Simulation summary

IrPt3Sb8(0001) surface [R-3], 3.7-Å-thick slab by vdW-DF2 -> mean density of states in a window of roughly ±0.2 eV centred on E_F 0.516 states/eV per atom
TeSe2 [C2], two-dimensional (2D) nanosheet, 1 ML by r2SCAN+D3(BJ)+SOC -> electron affinity χ 3.74 eV
IrPTe [Pbca] by PET-MAD-S 1.6+D3(BJ) (machine-learned potential) -> ΔE_f -0.59 eV atom⁻¹
ordered CuSnAsP0.5Sb0.5 [P1] by r2SCAN meta-GGA -> mean density of states in a window of roughly ±0.4 eV centred on E_F 0.421 states/eV per atom, energy of mixing ΔE_mix (reference states: Cu2Sn2P3Sb and Cu2Sn2As3Sb, both in space group C2) -0.510 meV/atom